{"compound": "Sr2RuCu3Ge4", "space_group": "P-4m2", "method": "DFT-r2SCAN", "shortest Cu–Ge distance [Å]": 2.47, "shortest Ru–Ge distance [Å]": 2.47, "shortest Sr–Cu distance [Å]": 3.22}
{"compound": "Ba2In2As3", "space_group": "C2/m", "method": "r2SCAN+rVV10", "shortest In–As distance [Å]": 2.60, "shortest Ba–As distance [Å]": 3.26}
{"compound": "Li3BiMg2O6", "space_group": "C2/m", "method": "DFT-r2SCAN", "shortest Bi–O distance [Å]": 2.09, "shortest Mg–O distance [Å]": 2.10, "shortest Li–O distance [Å]": 2.14}
{"compound": "LuMnGe2", "space_group": "Cmmm", "method": "DFT-r2SCAN", "first-neighbor distance r(Ge–Ge) [Å]": 2.46, "shortest Mn–Ge distance [Å]": 2.53, "shortest Lu–Ge distance [Å]": 2.81}
{"compound": "Ag5MgS4", "space_group": "Immm", "method": "DFT-r2SCAN", "shortest Ag–S distance [Å]": 2.47, "shortest Mg–S distance [Å]": 2.58}
{"compound": "Sr3Mg2Ga9", "space_group": "Immm", "method": "DFT-r2SCAN", "first-neighbor distance r(Ga–Ga) [Å]": 2.63, "shortest Mg–Ga distance [Å]": 2.82, "shortest Sr–Ga distance [Å]": 3.22}
{"compound": "SeAt", "space_group": "P-1", "method": "r2SCAN+rVV10", "first-neighbor distance r(Se–Se) [Å]": 2.37, "shortest Se–At distance [Å]": 2.84}
{"compound": "TiPd9Sb2", "space_group": "P4/mmm", "method": "DFT-r2SCAN", "first-neighbor distance r(Pd–Pd) [Å]": 2.73, "shortest Ti–Pd distance [Å]": 2.73, "shortest Pd–Sb distance [Å]": 2.81}
{"compound": "La4AgSe2S", "space_group": "P2/m", "method": "r2SCAN+rVV10", "shortest La–S distance [Å]": 2.98, "shortest La–Se distance [Å]": 3.00, "shortest Ag–La distance [Å]": 3.06}
{"compound": "FeCu2Zn8", "space_group": "C2/m", "method": "DFT-r2SCAN", "shortest Cu–Zn distance [Å]": 2.57, "first-neighbor distance r(Zn–Zn) [Å]": 2.60, "shortest Fe–Zn distance [Å]": 2.63}
{"compound": "Sr2AgSn", "space_group": "P4/mmm", "method": "DFT-r2SCAN", "shortest Sr–Ag distance [Å]": 3.44, "shortest Sr–Sn distance [Å]": 3.44}
{"compound": "Y3Ni7As4", "space_group": "C2/m", "method": "DFT-r2SCAN", "shortest Ni–As distance [Å]": 2.37, "shortest Y–Ni distance [Å]": 2.83, "shortest Y–As distance [Å]": 2.85}
{"compound": "Pb2BiAlS5", "space_group": "Cmc2_1", "method": "DFT-r2SCAN", "shortest Al–S distance [Å]": 2.22, "shortest Bi–S distance [Å]": 2.66, "shortest Pb–S distance [Å]": 2.85}
{"compound": "BaMgIrZn2", "space_group": "P4/mmm", "method": "DFT-r2SCAN", "shortest Ir–Zn distance [Å]": 2.47, "shortest Mg–Ir distance [Å]": 2.48, "shortest Ba–Mg distance [Å]": 3.49}
{"compound": "Sr3MgGe2", "space_group": "Ibam", "method": "DFT-r2SCAN", "shortest Mg–Ge distance [Å]": 2.87, "shortest Sr–Ge distance [Å]": 3.15}
{"compound": "MoNiB2", "space_group": "P21/m", "method": "DFT-r2SCAN", "first-neighbor distance r(B–B) [Å]": 1.73, "shortest Ni–B distance [Å]": 1.97, "shortest Mo–B distance [Å]": 2.41}
{"compound": "MoCo2Rh", "space_group": "Cmcm", "method": "DFT-r2SCAN", "shortest Mo–Co distance [Å]": 2.52, "shortest Co–Rh distance [Å]": 2.55}
{"compound": "ScNb(PO4)2(SO4)", "space_group": "Cc", "method": "DFT-r2SCAN", "shortest S–O distance [Å]": 1.45, "shortest P–O distance [Å]": 1.49, "shortest Nb–O distance [Å]": 1.89, "shortest Sc–O distance [Å]": 2.03}
{"compound": "KZnCrCl6", "space_group": "P-31c", "method": "r2SCAN+U+rVV10", "shortest Cr–Cl distance [Å]": 2.36, "shortest Zn–Cl distance [Å]": 2.45, "shortest K–Cl distance [Å]": 3.07}
{"compound": "CsMoP2O7", "space_group": "P2_1/c", "method": "r2SCAN+U", "shortest P–O distance [Å]": 1.50, "shortest Mo–O distance [Å]": 2.09, "shortest Cs–O distance [Å]": 2.98}
{"compound": "Cs2SrYbSb2", "space_group": "P-4m2", "method": "r2SCAN+rVV10", "shortest Sr–Sb distance [Å]": 3.23, "shortest Yb–Sb distance [Å]": 3.23, "shortest Cs–Sb distance [Å]": 3.87}
{"compound": "PdNb3S6", "space_group": "P6_322", "method": "DFT-r2SCAN", "shortest Nb–S distance [Å]": 2.46, "shortest Pd–S distance [Å]": 2.50}
{"compound": "Mg2Ni4C", "space_group": "I4_1/amd", "method": "DFT-r2SCAN", "shortest Ni–C distance [Å]": 1.87, "shortest Mg–Ni distance [Å]": 2.58}
{"compound": "CaLa2Pd9", "space_group": "P4/mmm", "method": "DFT-r2SCAN", "shortest Ca–Pd distance [Å]": 2.91, "first-neighbor distance r(Pd–Pd) [Å]": 2.91, "shortest La–Pd distance [Å]": 2.93}